First-principles data

Within r2SCAN, an O atom (bonded to 1 In and 3 Zn; 2.74 Å from the defect) at interstitial H (charge -1; as a hydroxyl; nearest metals Zn at 2.4 Å, Zn at 2.4 Å, Zn at 2.5 Å, In at 2.7 Å and Ga at 2.8 Å) in a-InGaZnO4 (remark: such values missed their lab check; a learned potential made the glass; metals trap two of the electrons, and in HSE06 such forms are almost never as stable as charge +1; includes a lasting rearrangement of the glass) is found to have a ¹⁷O quadrupole coupling constant (C_Q) of 2.35 MHz and a quadrupolar asymmetry parameter ηQ of 0.55.